Simulation summary

Compound	Space group	Case	Functional	Result	experimental value
Y2CuGe4O12	P-1	(111) surface	r²SCAN	surface formation energy 0.83 J m-2	-
Sr5Rh14B10(010) surface	No. 69	-	r²SCAN	surface formation energy 1.54 J m-2	-
Pb4As3	No. 166	-	r2SCAN+rVV10	bulk modulus B 44 GPa	-
LaBi7Ti6O24	No. 1	-	HSE	static dielectric constant ε_0 85.7	Bi3.5La0.5Ti3O12 (alloy): static permittivity = 112 (at 1 MHz, polymeric precursor method)
Sc4AsSe2	Cmcm	-	r²SCAN	intermediate-to-maximum principal plasma frequency ratio 0.90; fraction of incident solar radiation absorbed by a flat surface 51 %; daylight transmittance at a film thickness of 200 nm 0.00 %; plasmonic quality factor −ε_1/ε_2 at 555 nm 0.03; reflectance (555 nm) 42 %; reflectance difference between polarizations at 555 nm 14 points	-
chalcopyrite copper aluminium disulphide	-	temperature: 300, mass of: Cu, mass: 107.9	Boltzmann equation in r2SCAN, with Cu's mass set to 107.9	wave-like tunneling fraction of the lattice thermal conductivity at room temperature from the Boltzmann transport equation in r2SCAN with the mass of one element altered 2.09 %; four-phonon contribution to the total scattering rate of heat-carrying phonons at room temperature with one element's mass modified (BTE, r2SCAN) 17.4 %; phonon MFP at 50% κ_L accumulation at room temperature from the r2SCAN BTE with the atomic mass of one element modified 281.2 nm; κ_L along a at room temperature (BTE, r2SCAN, one element's mass modified) 5.60 W m-1 K-1; phonon thermal conductivity along the b axis at room temperature from r²SCAN Boltzmann transport calculations with the mass of one atomic species modified 5.60 W m-1 K-1; c-axis lattice thermal conductivity at room temperature from the Boltzmann transport equation in r2SCAN with the atomic mass of one element altered 6.01 W m-1 K-1	-
fluorite-type radium difluoride	-	-	r²SCAN	theoretical density 6.72 g cm⁻³; energy above the convex hull of competing phases -824 meV per atom; E_coh per atom 5.15 eV per atom	density = 6.75 g/cm³ (C1)
orthorhombic zinc silicon nitride	No. 33	-	r2SCAN+rVV10	heat of formation -1.02 eV per atom	-
In3AsS3	No. 160	-	r²SCAN	net magnetization 0.00 μB per atom	-
RbLuZnSe3	Cmcm	-	r2SCANh	ε_inf 4.80; lowest optical phonon frequency ω_opt(Γ) 37 cm^-1; highest optical phonon frequency for q → 0 including the nonanalytic term 249 cm^-1	-
Nb5S2	No. 139	-	rev-vdW-DF2	theoretical density 7.38 g cm⁻³; energy above the convex hull of competing phases 45 meV per atom; density of states at the Fermi level 0.76 per eV per atom	-
HfVMo	Imma	(103) surface	r²SCAN	workfunction 3.81 eV	-